Simulation summary

1. TaNbGa (I4mm): DFT (r2SCAN) (remark: doubtful: two programs disagree under PBEsol) Im(ñ) at 589 nm 2.995
2. tetragonal BaBi₂Cd₂H₂Sr (P4mm), 1:1 superlattice: M08-SO (remark: doubtful) Im(ñ) at 589 nm 0.000
3. MnCoGe (Pnma): DFT (r2SCAN) (remark: doubtful: two programs disagree under PBEsol) Im(ñ) at 589 nm 3.400
4. cubic Ta-Co-Cu compound TaCo₄Cu (F-43m): DFT (r2SCAN) (remark: doubtful: two programs disagree under PBEsol) Im(ñ) at 589 nm 3.549, Im(ñ) at 193 nm 2.303
5. orthorhombic Ba-Au-Al-Ga compound BaAu₂AlGa (Pmm2), 1:1 superlattice: DFT (r2SCAN) (remark: doubtful) Im(ñ) at 589 nm 3.971
6. Ag5Sn (Cmmm): DFT (r2SCAN) (remark: doubtful: two programs disagree under PBEsol) Im(ñ) at 589 nm 3.966, RI at 193 nm 1.003